Calculated properties

Q: What does HSE06 give for NiSiO₃ (space group R3̄, rhombohedral) (-2.25% strain applied along the [0001] axis)?
A: The calculated bandgap is 5.13 eV.

Task: estimate the optPBE-vdW result for KAg₂PTe₄ (space group I4̄2m, tetragonal).
Answer: frequency of the lowest Γ-point optical mode (negative values denote imaginary frequencies) -26.53 cm-1

Task: estimate the PBEsol result for lanthanum yttrium palladium oxide (La₃YPd₄O₁₀) (space group Pm, monoclinic) (remark: doubtful).
Answer: hole eff. mass (directional harmonic avg.) 2.559 mₑ

Q: What does HSE06 give for MgZnGeS₄ (space group I4̄, tetragonal) (+2.4% strain applied along the [110] axis)?
A: The calculated direct gap E_g,dir is 3.429 eV.

Q: What does HSE06+BSE give for Na₃TeF (space group Pm3̄m, cubic) ([111] axis strained by +3.6%, remaining dimensions unchanged)?
A: The index of refraction n at a wavelength of 589 nm accounting for electron-hole attraction is 2.442.

Q: What does HSE06 give for B6P2AsSb3 (space group P3m1)?
A: The calculated direct gap E_g,dir is 1.468 eV and the hole eff. mass (directional harmonic avg.) is 0.274 mₑ.

Q: What does HSE12s give for Sr2RuGaO6 (space group Fm-3m) (remark: not the ground state)?
A: The V/N is 11.6 Å^3/atom.

Q: What does r2SCAN give for WMoRu2 (space group P4/mmm)?
A: The Debye temperature from elastic constants is 406.5 K.

Task: estimate the r2SCAN result for Zr₃C₂P (space group P6₃/mmc, hexagonal).
Answer: room-temperature resistivity 23.0 μΩ cm

Task: estimate the r²SCAN+rVV10 result for Na₂Li₂SSe (space group P4mm, tetragonal) (remark: doubtful).
Answer: hole eff. mass (directional harmonic avg.) 0.733 mₑ

Task: estimate the PBEsol result for Sr2AlNbO6 (space group I4/m) (remark: without LO-TO splitting).
Answer: maximum zone-center phonon frequency (no LO-TO splitting) 836 cm-1

Task: estimate the PBEsol result for ordered Cd₀.₈Mg₀.₂S (space group R3m, rhombohedral).
Answer: V/N 24.3 Å^3/atom

Task: estimate the PET-OMAD-S (machine-learned potential) result for InGa3As4 (space group Pmm2) (+1% biaxial strain in the (010) plane).
Answer: strain-induced change in total energy 1.784 meV per atom and ⟨σ_∥⟩ (tension positive) 1.193 GPa

Q: What does PET-OMAD-S (machine-learned potential) give for Ba₆Se₃TeS₂ (space group C2/m, monoclinic) (remark: without LO-TO splitting)?
A: The maximum zone-center phonon frequency (no LO-TO splitting) is 178 cm-1.

Task: estimate the PBEsol result for Li₃Tl intermetallic (space group Fm3̄m, cubic) ((111) in-plane biaxial strain of -0.5%).
Answer: near-Fermi-level density of states (DOS, window half-width ≈ 0.2 eV) 0.381 states/eV per atom, ⟨v_F⟩ 8.632 10⁵ m/s, strain-induced change in total energy 0.159 meV per atom and ⟨σ_∥⟩ (tension positive) -0.327 GPa

Q: What does PET-OMat-S (machine-learned potential) give for SrZn₃ intermetallic (space group R3̄m, rhombohedral)?
A: The compression modulus is 38 GPa.